First-principles data

According to r2SCAN meta-GGA, amorphous 74.2HfO2·12.4Al2O3·13.5ZrO2 (remark: a learned potential made the glass) has a static relative permittivity of 16.343.